Computed values

| crystal | space group | system | functional | workfunction [eV] | experiment |
|---|---|---|---|---|---|
| BaCu₂(0001) surface | P6/mmm | - | PBE | 1.91 | - |
| CsLaPt₄(0001) surface | R3̄m | - | r2SCAN+rVV10 | 1.91 | - |
| KZrSe2 | R-3m | (10-14) surface | r2SCAN | 2.89 | - |
| CeNi₂B₂C(112) surface | I4/mmm | - | r2SCAN | 3.57 | - |
| HfSi₂(131) surface | Cmmm | - | r2SCAN | 4.36 | HfSi2 (Cmcm): work function = 4.51 eV (298 K) |
| half-Heusler MgPtSb(110) surface | - | - | r2SCAN+rVV10 | 4.47 | - |
| Sc₂Au(001) surface | Pnma | - | r2SCAN | 3.02 | - |
| BaLu₁₁Ir₁₂(001) surface | P4/mmm | - | r2SCAN | 1.65 | - |
| Ba₂Ni₂CuN₂(010) surface | Cmce | - | r2SCAN | 2.16 | - |
| LiPt(310) surface | Pm3̄m | - | r2SCAN+rVV10 | 3.65 | - |
| Hf₂ReCu(111) surface | Fm3̄m | - | r2SCAN+rVV10 | 3.69 | - |
| CeOs₂RhB₂(010) surface | Cmmm | terminated at a different atomic plane | r2SCAN | 2.77 | - |
| LaZrRe4 | P-3m1 | (0001) surface | PBE | 2.31 | - |
| LaNiSi(111) surface | Cmce | without spin polarization | r2SCAN+rVV10 | 3.03 | - |
| Ta₅WPb(001) surface | P4/nmm | - | r2SCAN+rVV10 | 4.36 | - |
| Ba₅Pd₃H₂(010) surface | C2/m | - | r2SCAN | 2.23 | - |
| BaAg2 | P6/mmm | (10-11) surface | r2SCAN | 2.74 | - |
| AcPd2Pb | Pmma | (001) surface | r2SCAN+rVV10 | 3.59 | - |
| LaRe₂(111) surface | Fd3̄m | - | PBE | 2.32 | - |
| YZrTe(001) surface | I4/mmm | - | r2SCAN+rVV10 | 2.36 | - |
| CaBeSi(110) surface | I4₁md | - | r2SCAN | 3.65 | - |
| HfZr₂(112̄) surface | C2/m | - | r2SCAN | 3.20 | - |
| PdTlPbBi(100) surface | Cmc2₁ | - | r2SCAN+rVV10 | 4.11 | - |
| BaPdZn | P63/mmc | (10-12) surface | r2SCAN | 2.71 | - |
| LaScGa(001) surface | I4/mmm | - | PBE | 2.51 | - |
| BaAuGe(101̄2) surface | P6₃/mmc | - | PBE | 3.30 | - |
| LaScAu | Pnma | (010) surface | r2SCAN | 3.13 | - |
| CuS | P63mc | (11-20) surface | r2SCAN | 5.64 | - |
| LiIrAl₂(111) surface | Fm3̄m | - | PBE | 3.47 | - |
| BaPtAs | P-6m2 | (11-22) surface | r2SCAN | 3.21 | - |
| Mg₃Au(202̄1) surface | P6₃/mmc | - | r2SCAN | 3.35 | - |
| CsCl-type LaIn(110) surface | - | - | r2SCAN | 2.97 | - |